A C atom (bonded to O and Mo, and to Ti of the surface) of intact adsorbed Mo(CO)6 on clean TiN(100) (coverage 0.86 per nm²) was studied in PBEsol ΔSCF on r²SCAN+rVV10 geometries (remark: its lab check passed, but had no case like this), where its C 1s core-level binding energy relative to E_F (calibrated against one experimental peak) equals 284.79 eV.
Within PBEsol ΔSCF on r²SCAN+rVV10 geometries, a C atom (bonded to 3 H and C; one of 2 alike) of intact adsorbed acetylacetone (enol) on clean AlN(10-10) (coverage 1.08 per nm²) (remark: its lab check passed, but had no case like this; at best metastable, as a reacted form is lower) is found to have a C 1s binding energy (referenced to the vacuum level of the adsorbate-free surface, calibrated to one measured line) of 290.04 eV.
Within PBEsol ΔSCF on r²SCAN+rVV10 geometries, a C atom (in a molecule with no bond to the surface; bonded to 3 H and N; one of 6 alike) of intact adsorbed HfCp(NMe2)3 on (101) face of alpha-cristobalite SiO₂ carrying 4.9 hydroxyls per square nanometre as single silanols (coverage 0.61 per nm²) (remark: its lab check passed, but had no case like this) is found to have a C 1s binding energy (referenced to the vacuum level of the adsorbate-free surface, calibrated to one measured line) of 291.34 eV.
Within HSE06 ΔSCF on r²SCAN+rVV10 geometries, a C atom (bonded to 3 H and C; 2.9 Å above the adsorbate-free surface's top heavy atom) of intact adsorbed AlEt3 on clean α-Al₂O₃(0001) (coverage 0.73 per nm²) (remark: its lab check passed, but had no case like this; at best metastable, as a reacted form is lower) is found to have a C 1s binding energy (referenced to the vacuum level of the adsorbate-free surface, calibrated to one measured line) of 289.70 eV.
A C atom (bonded to 2 H and C, and to Ga of the surface) of intact adsorbed (3-dimethylaminopropyl)dimethylindium on bare a-InGaZnO₄ surface (coverage 0.86 per nm²) was studied in PBEsol ΔSCF on r²SCAN+rVV10 geometries (remark: its lab check passed, but had no case like this; one small patch, and a learned potential made the glass; partly dissociated, with a bond stretched by over 18%; at best metastable, as a reacted form is lower), where its C 1s binding energy (referenced to the vacuum level of the adsorbate-free surface, calibrated to one measured line) equals 289.35 eV.
Within PBEsol ΔSCF on r²SCAN+rVV10 geometries, a C atom (bonded to H and 2 C, and to Hf of the surface) of intact adsorbed acetylacetone (enol) on clean monoclinic HfO₂(-111) slab (coverage 0.76 per nm²) (remark: its lab check passed, but had no case like this; at best metastable, as a reacted form is lower) is found to have a C 1s binding energy (referenced to the vacuum level of the adsorbate-free surface, calibrated to one measured line) of 289.48 eV.
Within r²SCAN ΔSCF on r²SCAN+rVV10 geometries, a C atom (bonded to H, 2 C and Hf; one of 5 alike) of intact adsorbed HfCp(NMe2)3 on clean (100) surface of silicon with p(2×2) ordering of buckled dimers (coverage 0.85 per nm²) (remark: its lab check passed, but had no case like this; partly dissociated, with a bond stretched by over 18%; less sure, as electrons probably drifted into a level that the hole pulls down) is found to have a C 1s binding energy (referenced to the vacuum level of the adsorbate-free surface, calibrated to one measured line) of 290.36 eV.
Within r²SCAN ΔSCF on r²SCAN+rVV10 geometries, a C atom (in a molecule with no bond to the surface; bonded to 2 O and C) of intact adsorbed acetic acid on NH₂/NH-terminated β-Si₃N₄(0001) with 6.0 NH₂ nm⁻² and 6.0 NH nm⁻² (coverage 0.67 per nm²) (remark: its lab check passed, but had no case like this; less sure, as electrons probably drifted into a level that the hole pulls down) is found to have a C 1s binding energy (referenced to the vacuum level of the adsorbate-free surface, calibrated to one measured line) of 292.92 eV.
A C atom (bonded to H and 2 O) of intact adsorbed HCOOH on clean Ir(111) surface (coverage 0.98 per nm²) was studied in RPBE ΔSCF on r²SCAN+rVV10 geometries, where its C 1s core-level binding energy relative to E_F (calibrated against one experimental peak) equals 287.31 eV.
A C atom (bonded to 3 H and C) of gaseous toluene (isolated molecule) was studied in r²SCAN ΔSCF on r²SCAN+rVV10 geometries, where its C 1s BE (vs. E_vac, one-point calibration to experiment) equals 290.65 eV, its C 1s core-level shift with respect to C bound to 4 H atoms in gaseous CH₄ equals -0.19 eV, its initial-state contribution to the carbon 1s chemical shift from carbon with 4 bonded hydrogen neighbours in CH₄ vapour equals 0.50 eV and its final-state term of ΔBE(C 1s) vs. gas-phase CH₄ (reference C bonded to 4 H) equals -0.69 eV.
A C atom (bonded to H, 2 C and Co; one of 5 alike) of intact adsorbed CoCp2 on clean Mo(110) surface (coverage 0.89 per nm²) was studied in RPBE ΔSCF on r²SCAN+rVV10 geometries (remark: its lab check passed, but had no case like this; partly dissociated, with a bond stretched by over 18%), where its C 1s core-level binding energy relative to E_F (calibrated against one experimental peak) equals 284.34 eV.
A C atom (bonded to O and Mo; one of 6 alike) of intact adsorbed Mo(CO)6 on (-111)-oriented monoclinic ZrO₂ after surface hydroxylation (4.5 × 10¹⁴ OH/cm² in bridging sites) (coverage 0.75 per nm²) was studied in HSE06 ΔSCF on r²SCAN+rVV10 geometries (remark: its lab check passed, but had no case like this; less sure, as electrons probably drifted into a level that the hole pulls down), where its C 1s binding energy (referenced to the vacuum level of the adsorbate-free surface, calibrated to one measured line) equals 293.21 eV.
A C atom (in CH3O; bonded to 3 H and O) of reacted HCHO (turned into CH3O (with H from the slab, on Ru)) on H/Ru(0001) (1 ML, fcc hollow) (coverage 0.99 per nm²) was studied in PBEsol ΔSCF on r²SCAN+rVV10 geometries (remark: other products may be lower), where its C 1s core-level binding energy relative to E_F (calibrated against one experimental peak) equals 285.95 eV.
Within PBEsol ΔSCF on r²SCAN+rVV10 geometries, a C atom (bonded to 3 H and Pt) of intact adsorbed Pt(MeCp)Me3 on bare RuAl(110) (coverage 1.00 per nm²) (remark: its lab check passed, but had no case like this; partly dissociated, with a bond stretched by over 18%; at best metastable, as a reacted form is lower) is found to have a C 1s core-level binding energy relative to E_F (calibrated against one experimental peak) of 283.58 eV.
Within RPBE ΔSCF on r²SCAN+rVV10 geometries, a C atom (bonded to N and 2 C; C-N 1.36 Å, C-C 1.39 to 1.41 Å) of intact adsorbed benzotriazole on clean Cu(111) surface (coverage 1.14 per nm²) (remark: its lab check passed, but had no case like this) is found to have a C 1s core-level binding energy relative to E_F (calibrated against one experimental peak) of 286.16 eV.
A C atom (in C8H10O2Ru; bonded to O and Ru, and to 3 W of the surface; C-O 1.31 Å, C-Ru 2.03 Å, C-surface W 2.19 to 2.33 Å) of reacted tricarbonyl(2,3-dimethylbutadiene)ruthenium (split into C8H10O2Ru (on W) and CO (on W)) on bare W(110) (coverage 0.88 per nm²) was studied in RPBE ΔSCF on r²SCAN+rVV10 geometries (remark: its lab check passed, but had no case like this; other products may be lower), where its C 1s core-level binding energy relative to E_F (calibrated against one experimental peak) equals 284.88 eV.
Within r²SCAN ΔSCF on r²SCAN+rVV10 geometries, a C atom (bonded to 3 H and C; one of 2 alike) of gaseous 1-isopropylcyclopentadiene (iPrCpH) (isolated molecule) is found to have a C 1s BE (vs. E_vac, one-point calibration to experiment) of 290.34 eV, a C 1s core-level shift with respect to C bound to 4 H atoms in gaseous CH₄ of -0.50 eV, an initial-state contribution to the carbon 1s chemical shift from carbon with 4 bonded hydrogen neighbours in CH₄ vapour of 0.21 eV and a final-state term of ΔBE(C 1s) vs. gas-phase CH₄ (reference C bonded to 4 H) of -0.71 eV.
A C atom (bonded to H and 2 C; C-C 1.39 Å) of gaseous benzaldehyde (isolated molecule) was studied in r²SCAN ΔSCF on r²SCAN+rVV10 geometries, where its C 1s BE (vs. E_vac, one-point calibration to experiment) equals 290.76 eV, its C 1s core-level shift with respect to C bound to 4 H atoms in gaseous CH₄ equals -0.08 eV, its initial-state contribution to the carbon 1s chemical shift from carbon with 4 bonded hydrogen neighbours in CH₄ vapour equals 1.36 eV and its final-state term of ΔBE(C 1s) vs. gas-phase CH₄ (reference C bonded to 4 H) equals -1.44 eV.
Within PBEsol ΔSCF on r²SCAN+rVV10 geometries, a C atom (bonded to 2 H and 2 C; one of 2 alike) of gaseous bis(ethylcyclopentadienyl)ruthenium (Ru(EtCp)2) (isolated molecule) (remark: its lab check passed, but lacked some of these elements) is found to have a C 1s BE (vs. E_vac, one-point calibration to experiment) of 290.47 eV and a C 1s core-level shift with respect to C bound to 4 H atoms in gaseous CH₄ of -0.37 eV.
Within RPBE ΔSCF on r²SCAN+rVV10 geometries, a C atom (bonded to 3 H and C) of intact adsorbed EtCOOH on bare Rh(111) (coverage 1.01 per nm²) (remark: its lab check passed, but had no case like this; the hole is probably overscreened in this small cell; a charge-transfer final state, so the main line may lie higher) is found to have a C 1s core-level binding energy relative to E_F (calibrated against one experimental peak) of 285.59 eV.
Within r²SCAN ΔSCF on r²SCAN+rVV10 geometries, a C atom (in CO; bonded to O, and to Si and Ge of the surface) of reacted CO (inserted into a surface Ge-Si bond) on H-terminated Si₀.₅Ge₀.₅(100)-(2×1) (one H per dimer atom) (coverage 0.82 per nm²) (remark: one random arrangement of the alloy; other products may be lower; less sure, as electrons probably drifted into a level that the hole pulls down) is found to have a C 1s binding energy (referenced to the vacuum level of the adsorbate-free surface, calibrated to one measured line) of 290.21 eV.
A C atom (bonded to 2 H, O and C) of intact adsorbed EtOH on clean Co(0001) surface (coverage 1.19 per nm²) was studied in PBEsol ΔSCF on r²SCAN+rVV10 geometries, where its C 1s core-level binding energy relative to E_F (calibrated against one experimental peak) equals 286.42 eV.
Within RPBE ΔSCF on r²SCAN+rVV10 geometries, a C atom (bonded to O and 2 C, and to Si of the surface) of intact adsorbed acetone on bare NiSi (010) substrate (Pnma axes, b < a, c) (coverage 0.89 per nm²) (remark: its lab check passed, but had no case like this; the thin slab distorts; the surface is metastable, as it has a lower form) is found to have a C 1s core-level binding energy relative to E_F (calibrated against one experimental peak) of 285.36 eV.